DFT (r2SCAN) predicts that Yb4Ni10Ga21 in C2/m has a N(EF) with SOC of 0.71 per eV per atom.
DFT (r2SCAN) predicts that K2NaCa2TiSi7O19(OH) in P-1 has a mean atoms-in-molecules (AIM) basin volume for O of 17.0 Å³.